{"compound": "Ba4CaZn", "system": "slab cut parallel to the (101) plane, thickness t ≈ 8 Å (ordered-cell indices), Sr substitution at the outermost Ba sites", "method": "PBEsol+D3(BJ)", "workfunction [eV]": 2.5}
{"compound": "BMo4Si", "space_group": "P4/mcc", "system": "(101) facet, thickness t = 7.4 Å", "method": "r²SCAN", "workfunction [eV]": 4.3}
{"compound": "FeSi", "space_group": "Pm-3m", "system": "(110) facet, thickness t = 9.7 Å", "method": "r²SCAN", "workfunction [eV]": 5.0}
{"compound": "Co2Ge3", "system": "slab cut parallel to the (010) plane, thickness ≈ 10 Å", "method": "HSE", "remark": "doubtful: this k-mesh is coarse for a metal", "workfunction [eV]": 4.6}
{"compound": "Ag2ScZn", "space_group": "P4mm", "system": "(110) facet, thickness t = 7.0 Å", "method": "HSE", "workfunction [eV]": 3.8}
{"compound": "PdSe2", "system": "(11-20) film, about 8 Å thick", "method": "HISS", "workfunction [eV]": 5.0}
{"compound": "Ga5HfMg2", "space_group": "I4/mmm", "system": "(100) facet, thickness t = 6.0 Å", "method": "r²SCAN", "workfunction [eV]": 4.1}
{"compound": "CaCu4P2", "space_group": "P42/mnm", "system": "(001) surface, 5.6 Å film", "method": "HSE", "remark": "doubtful: this k-mesh is coarse for a metal", "workfunction [eV]": 4.4}
{"compound": "CFe2", "system": "slab cut parallel to the (010) plane, thickness ≈ 10 Å", "method": "r²SCAN", "remark": "doubtful", "workfunction [eV]": 4.7}
{"compound": "AuBaSc", "space_group": "P4/nmm", "system": "(101) facet, thickness t = 12.1 Å", "method": "GGA-PBEsol", "workfunction [eV]": 3.1}
{"compound": "MoTa4", "space_group": "I4/mmm", "system": "(101) facet, thickness t = 9.5 Å", "method": "r²SCAN", "workfunction [eV]": 3.7}
{"compound": "Al5CoCuPt", "space_group": "P4mm", "system": "(110) facet, thickness t = 8.0 Å", "method": "r²SCAN", "workfunction [eV]": 4.7}
{"compound": "CuSb2Y", "space_group": "P4/nmm", "system": "(100) facet, thickness t = 10.6 Å", "method": "rev-vdW-DF2", "workfunction [eV]": 4.5}
{"compound": "GaLaRh", "space_group": "P4/nmm", "system": "(100) facet, thickness t = 10.7 Å", "method": "mBEEF", "workfunction [eV]": 3.3}
{"compound": "MgPd4ScSn2", "space_group": "R-3m", "system": "(11-20) facet, thickness t = 6.8 Å", "method": "HSE", "workfunction [eV]": 4.3}
{"compound": "Fe8Si", "space_group": "I4/mmm", "system": "(101) facet, thickness t = 9.3 Å", "method": "GGA-PBEsol", "workfunction [eV]": 4.3}
{"compound": "Al3CoCuRh", "space_group": "Amm2", "system": "(010) facet, thickness t = 4.1 Å", "method": "r²SCAN", "workfunction [eV]": 4.8}
{"compound": "Ta2MoO6", "space_group": "P42/mnm", "system": "(001) surface, 8.5 Å film", "method": "r²SCAN", "workfunction [eV]": 3.5}
{"compound": "Fe4Ir", "system": "(110) film, about 9 Å thick ({310} on the underlying cubic axes), with Ru for the outermost Fe", "method": "GAM", "remark": "doubtful", "workfunction [eV]": 4.2}
{"compound": "In4HgTe3", "space_group": "P2/c", "system": "(110) surface, 11.1 Å film", "method": "r²SCAN", "workfunction [eV]": 4.5}
{"compound": "S6Se2Sn3Ta", "system": "neutral vacancy on the Sn sublattice (next to 6 S) in a sheet, 36-atom supercell", "method": "r2SCAN+SOC", "remark": "doubtful", "workfunction [eV]": 6.4}
{"compound": "PSc3Te", "space_group": "P21/m", "system": "(010) facet, thickness t = 3.9 Å", "method": "r²SCAN", "workfunction [eV]": 3.3}
{"compound": "Cu3In", "space_group": "P63/mmc", "system": "(0001) facet, thickness t = 6.4 Å", "method": "HSE", "workfunction [eV]": 4.6}
{"compound": "Fe2Co3Ni2", "system": "(100) film, about 8 Å thick (on the ordered crystal's own axes), with Mn for the outermost Fe", "method": "r²SCAN", "workfunction [eV]": 3.7}